First-principles data

* orthorhombic AlFeTi (space group Pnma, orthorhombic): DFT-r2SCAN magnetic moment 0.31 μB/atom
* rhombohedral F12Rb2ScZn3 (space group R-3m, rhombohedral): DFT-r2SCAN magnetic moment 0.00 μB/atom
* Ti5Bi2 (space group C2/m): DFT-r2SCAN magnetic moment 0.00 μB/atom
* monoclinic Cd2Cl6Cu (space group C2/m, monoclinic): r2SCAN+rVV10 magnetic moment 0.11 μB/atom
* hexagonal Hf2Mn12P7 (space group P-6, hexagonal): DFT-r2SCAN magnetic moment 0.00 μB/atom
* monoclinic CsPaSe2 (space group P21/m, monoclinic): r2SCAN+rVV10 magnetic moment 0.50 μB/atom
* MgV2O4 (space group P-1): r2SCAN+U magnetic moment 0.00 μB/atom
* tetragonal Cl5Cs2OU (space group I4mm, tetragonal): r2SCAN+U magnetic moment 0.11 μB/atom
* orthorhombic NiPt2 (space group Cmcm, orthorhombic): DFT-r2SCAN magnetic moment 0.50 μB/atom
* monoclinic F8Gd2Sr (space group C2/m, monoclinic): DFT-r2SCAN magnetic moment 0.00 μB/atom
* tetragonal Mg2Sc (space group I41/amd, tetragonal): DFT-r2SCAN magnetic moment 0.00 μB/atom
* rhombohedral AsBrEuSr (space group R3m, rhombohedral): r2SCAN+rVV10 magnetic moment 1.75 μB/atom
* orthorhombic Bi3Y5 (space group Pnma, orthorhombic): r2SCAN+rVV10 magnetic moment 0.00 μB/atom
* Na4CeNp3S8 (space group R-3m): DFT-r2SCAN magnetic moment 0.81 μB/atom
* clinopyroxene GeMnO3: r2SCAN+U magnetic moment 0.00 μB/atom
* ZrNbO4 (space group I41md): DFT-r2SCAN magnetic moment 0.17 μB/atom